{"compound": "Rb2PoBr6", "space_group": "Fm-3m, #225", "system": "(111) slab, 12.5 Å thick film", "method": "DFT (r2SCAN)", "surface energy per unit area [J m-2]": 0.06}
{"compound": "TaMoS2Se2", "space_group": "P3m1, #156", "system": "iodine incorporated on the selenium sublattice (site 1 of 4), on 1 of 12 sublattice sites", "method": "vdW-DF-cx", "remark": "doubtful: it includes the strain energy of another functional's geometry", "substitutional energy [eV]": 0.61}
{"compound": "Ca4GeS5", "system": "(100) film, about 9 Å thick (on the ordered crystal's own axes), with Pb for the outermost Ca", "method": "HSEsol", "electron affinity (EA) [eV]": 2.47}
{"compound": "MgLa2RhO6", "space_group": "P2_1/c, #14", "system": "(010) slab, 8.4 Å thick film", "method": "hybrid DFT (HSE06)", "max. atomic spin moment ms [μB]": 0.609}